Simulation summary

5-layer stack of WS2 in AbA CaC BcB CbC BcB stacking, stacking written from the bottom layer up, anion sites capitalized by optB86b-vdW (remark: not checked against measurements) → valence band maximum with respect to the top-surface vacuum level -5.301 eV, CB edge position vs. top vacuum level -4.223 eV
a bilayer of α-In2Se3 (fourfold side up) on α-In2Se3 (fourfold side down) in AbBcA BaCcB stacking, at -4% biaxial strain, sites lettered from the bottom, anions in capitals by DFT (LDA) (remark: not checked against measurements; a layer's own planes slip at some shifts, so it may keep its form only by symmetry) → valence band maximum with respect to the top-surface vacuum level -4.784 eV, CB edge position vs. top vacuum level -4.300 eV
a 5-layer stack of WSe2 in AbA BcB AbA BaB CbC stacking, sites lettered from the bottom, anions in capitals by rev-vdW-DF2 with spin-orbit coupling (remark: not checked against measurements) → E$_{VBM}$(Γ) − E$_{vac}$ (top side) -4.965 eV, layer-resolved VBM weight (layer 1, numbered bottom to top) 9 %, layer-resolved VBM weight (layer 2, numbered bottom to top) 39 %, layer-resolved VBM weight (layer 3, numbered bottom to top) 35 %, layer-resolved VBM weight (layer 4, numbered bottom to top) 15 %, layer-resolved VBM weight (layer 5, numbered bottom to top) 2 %
5-layer stack of BN in Ab Bc Cb Ba Ab stacking, stacking written from the bottom layer up, anion sites capitalized by rev-vdW-DF2 (remark: not checked against measurements) → valence band maximum with respect to the top-surface vacuum level -5.757 eV, CB edge position vs. top vacuum level -1.748 eV
a 5-layer stack of GaSe in AbbA BccB CaaC AbbA BccB stacking, sites lettered from the bottom, anions in capitals by rev-vdW-DF2 with spin-orbit coupling (remark: not checked against measurements) → VBM relative to the vacuum level above (at 0.07 of the way from Γ to K) -5.396 eV, layer-resolved VBM weight (layer 1, numbered bottom to top) 8 %, layer-resolved VBM weight (layer 2, numbered bottom to top) 21 %, layer-resolved VBM weight (layer 3, numbered bottom to top) 31 %, layer-resolved VBM weight (layer 4, numbered bottom to top) 27 %, layer-resolved VBM weight (layer 5, numbered bottom to top) 12 %
a 4-layer stack of MoS2 in AbA BaB AcA CaC stacking, sites lettered from the bottom, anions in capitals by optB86b-vdW (remark: not checked against measurements) → valence band maximum with respect to the top-surface vacuum level -5.558 eV, CB edge position vs. top vacuum level -4.549 eV
a parallel bilayer of HfS2 on H-MoTe2 in AbA BcA stacking, sites lettered from the bottom, anions in capitals, strained to a common lattice by r²SCAN+rVV10 (remark: not checked against measurements; rough, as the gap is nearly or fully closed) → E$_{VBM}$(K) − E$_{vac}$ (top side) -5.246 eV, layer-resolved VBM weight (layer 1, numbered bottom to top) 100 %, layer-resolved VBM weight (layer 2, numbered bottom to top) 0.00 %, E$_C$(M) − E$_{vac}$,top -5.192 eV, fraction of the CBM probability density in layer 1 from the bottom 2 %, fraction of the CBM probability density in layer 2 from the bottom 98 %
3R-stacked bilayer MoSe$_2$ (AbA BcB), 8 GPa out-of-plane compression, bottom-to-top site notation, anions capitalized by optB86b-vdW (remark: not checked against measurements) → valence band maximum with respect to the top-surface vacuum level -4.857 eV, CB edge position vs. top vacuum level -4.179 eV
6-layer stack of InSe in AbbA BccB CaaC AbbA BccB CaaC stacking, stacking written from the bottom layer up, anion sites capitalized by optB86b-vdW (remark: not checked against measurements) → valence band maximum with respect to the top-surface vacuum level -5.544 eV, CB edge position vs. top vacuum level -5.000 eV
AbC AcB-stacked antiparallel bilayer ZrSe$_2$, 8 GPa out-of-plane compression, bottom-to-top site notation, anions capitalized by rev-vdW-DF2 with spin-orbit coupling (remark: not checked against measurements) → E$_{VBM}$(Γ) − E$_{vac}$ (top side) -5.525 eV, layer-resolved VBM weight (layer 1, numbered bottom to top) 58 %, layer-resolved VBM weight (layer 2, numbered bottom to top) 42 %, E$_C$(M) − E$_{vac}$,top -5.282 eV, fraction of the CBM probability density in layer 1 from the bottom 32 %, fraction of the CBM probability density in layer 2 from the bottom 68 %
bilayer of H-WSTe (Te-W-S from the bottom) on WSe2 in AbA BcB stacking, stacking written from the bottom layer up, anion sites capitalized, lattice mismatch fully accommodated by strain by r²SCAN+rVV10 (remark: not checked against measurements) → E$_{VBM}$(Γ) − E$_{vac}$ (top side) -5.954 eV, layer-resolved VBM weight (layer 1, numbered bottom to top) 2 %, layer-resolved VBM weight (layer 2, numbered bottom to top) 98 %, CBM energy at the K point referenced to the top-surface vacuum level -5.186 eV, fraction of the CBM probability density in layer 1 from the bottom 100 %, fraction of the CBM probability density in layer 2 from the bottom 0.00 %
an NbOI2-type monolayer of NbOBr2, at +4% strain along the halogen-bridged axis with the other axis held, relaxed from a polar start by DFT (PBEsol) (remark: not checked against measurements) → valence band maximum with respect to the top-surface vacuum level -5.552 eV, CB edge position vs. top vacuum level -4.878 eV
AbA BaC-stacked antiparallel heterobilayer of ZrS$_2$ on H-MoTe$_2$, stacking written from the bottom layer up, anion sites capitalized, lattice mismatch fully accommodated by strain by optB86b-vdW (remark: not checked against measurements; rough, as the gap is nearly or fully closed) → valence band maximum with respect to the top-surface vacuum level -5.566 eV, CB edge position vs. top vacuum level -5.573 eV
a bilayer of GaSe-type Ga2SSe (Se-Ga-Ga-S from the bottom) on H-MoTe2 in AbA BccB stacking, sites lettered from the bottom, anions in capitals, strained to a common lattice by rev-vdW-DF2 with spin-orbit coupling (remark: not checked against measurements) → E$_{VBM}$(K) − E$_{vac}$ (top side) -5.322 eV, layer-resolved VBM weight (layer 1, numbered bottom to top) 100 %, layer-resolved VBM weight (layer 2, numbered bottom to top) 0.00 %, CBM energy at the K point referenced to the top-surface vacuum level -4.477 eV, fraction of the CBM probability density in layer 1 from the bottom 100 %, fraction of the CBM probability density in layer 2 from the bottom 0.00 %
1L-NbOI$_2$ (NbOI$_2$-type), biaxially strained by -4%, initialized in a polar state and then relaxed by PBEsol with spin-orbit coupling (remark: not checked against measurements; it has no polar well) → E$_{VBM}$(Γ) − E$_{vac}$ (top side) -4.841 eV, conduction band edge at Γ with respect to the vacuum level above the slab -4.477 eV
a stack of MoS2, WS2 and MoS2 (bottom to top) in AbA BcB CaC stacking, sites lettered from the bottom, anions in capitals, strained to a common lattice by rev-vdW-DF2 with spin-orbit coupling (remark: not checked against measurements) → E$_{VBM}$(Γ) − E$_{vac}$ (top side) -5.557 eV, layer-resolved VBM weight (layer 1, numbered bottom to top) 14 %, layer-resolved VBM weight (layer 2, numbered bottom to top) 63 %, layer-resolved VBM weight (layer 3, numbered bottom to top) 22 %, CBM energy at the K point referenced to the top-surface vacuum level -4.547 eV, fraction of the CBM probability density in layer 1 from the bottom 100 %